Computed values

[LAK on r2SCAN geometries] InGaZnO4 (amorphous, low density, 5.24 g/cm³), In atom (bonded to 5 O at 2.09 to 2.21 Å), quenched structure 5, no defects (remark: such values missed their lab check, which had only other elements; a learned potential made the glass): C_Q (e²qQ/h) of ¹¹⁵In = 182 MHz